a mean-field microkinetic model on optB88-vdW//rev-vdW-DF2 (worse than guessing on published processes) predicts that thermal ALD of MoSi2 on Mo/Si-terminated tetragonal MoSi2(110) from Mo((CH3)3CN)2(N(CH3)2)2, then Si2Cl6, then H2 (doses: 10 Pa for 2 s then 100 Pa for 10 s then 100 Pa for 10 s, with 5 s purges) (remark: this model missed its lab check; growth from the precursor alone may be false; the model has no sink for the precursor's carbon, so any that stays limits growth; some by-products' volatility is assumed; saturation is unsure, as dense layers rebuild the surface; self-limited growth, with solid Si3N4 favoured) has a net Mo growth per cycle at 400 °C of 0.30 atoms/nm² and a net Si growth per cycle at 400 °C of 0.61 atoms/nm².
a mean-field microkinetic model on RPBE//rev-vdW-DF2 (worse than guessing on published processes) gives thermal ALD of Mo on Mo(321) from MoO2(acac)2, then O2, then H2 (doses: 10 Pa for 2 s then 100 Pa for 10 s then 100 Pa for 10 s, with 5 s purges, acac: acetylacetonate) (remark: this model missed its lab check; every site acts as a step edge in the model; the precursor already loosens a ligand as it lands; the model has no sink for the precursor's carbon, so any that stays limits growth; saturation is unsure, as dense layers rebuild the surface; no growth of Mo, with solid Mo4O11 favoured; that may be false, as this functional puts deposition too far uphill) a net Mo growth per cycle at 100 °C of 0.00 atoms/nm², a net Mo growth per cycle at 200 °C of 0.00 atoms/nm², a net Mo growth per cycle at 300 °C of 0.00 atoms/nm² and a net Mo growth per cycle at 400 °C of -0.013 atoms/nm².